{"compound": "BaSrY₂O₅", "space_group": "P1̄", "method": "PET-OMat-S (machine-learned potential)", "V/N [A^3/atom]": 17}
{"compound": "SrSnTi₂O₆", "space_group": "R3", "system": "on the lattice of SrSnHf2O6", "method": "DFT-PBEsol", "remark": "doubtful", "electron effective mass m* [m₀]": 4.58}
{"compound": "W₂Pd₂AgAu", "space_group": "Imma", "method": "DFT-PBEsol", "E_f [eV per atom]": 0.0}
{"compound": "Nb₂Sn₂S₇Se", "space_group": "P3m1", "system": "at 1 GPa", "method": "rVV10", "electronic density of states near the Fermi level (within about 0.4 eV) [states/eV per atom]": 0.363}
{"compound": "Y₄S₃O₄", "space_group": "Amm2", "system": "at 1.5 GPa", "method": "DFT-HSE06", "computed band-gap energy [eV]": 3.2}
{"compound": "SrCuO₂", "space_group": "Cmmm", "method": "DFT-r2SCAN", "electronic density of states near the Fermi level (within about 0.2 eV) [states/eV per atom]": 0.274, "polycrystalline shear modulus in the Voigt-Reuss-Hill approximation [GPa]": 47.69, "Hill Young's modulus EH [GPa]": 125.7, "Poisson's ratio (Hill)": 0.318, "polycrystalline longitudinal elastic wave velocity vl [km/s]": 5.581, "isotropic aggregate VS [km/s]": 2.885}
{"compound": "HgCl₂", "space_group": "Pnma", "system": "+4.5% biaxial strain in the (100) plane", "observed": "unstrained HgCl2 (Pnma): band gap 4.4 eV", "method": "RS-DDH", "computed Eg^dir [eV]": 5.708}
{"compound": "Sn₂Si₅C₆Ge", "space_group": "R3m", "system": "at 5 GPa", "method": "GFN1-xTB (tight binding)", "electronic density of states near the Fermi level (within about 0.4 eV) [states/eV per atom]": 0.075}